formula & space group & case & theory & E_f [eV per atom] \\
\hline
Sc2InTe & R-3m, no. 166 & - & r2SCAN meta-GGA & -0.8 \\
NaAl5Ti2O12 & Pba2, no. 32 & - & HSE06 hybrid DFT & -3.1 \\
Pt7Cu & Fm-3m, no. 225 & - & r2SCAN meta-GGA & -0.1 \\
Ba2YFeO5 & P2_1/c, no. 14 & - & r²SCAN+U & -3.0 \\
La7Se8 & Fm-3m, no. 225 & - & r²SCAN+rVV10 & -2.3 \\
Pb2HgO2Cl2 & C2/m, no. 12 & - & HSEsol & -1.0 \\
Fe6CuInN2 & Fm-3m & - & r2SCAN meta-GGA & 0.0 \\
TaPt2 & Immm, no. 71 & - & r2SCAN meta-GGA & -0.8 \\
Zr3TlC & Pm-3m & no spin & r2SCAN meta-GGA & -0.5 \\
alpha-zinc pyrovanadate & C2/c, no. 15 & - & r2SCAN meta-GGA & -2.3 \\
Sc2MoO6 & P4_2/mnm, no. 136 & - & r²SCANh & -3.1 \\
HgSc2O4 & C2/m & - & r²SCANh & -2.8 \\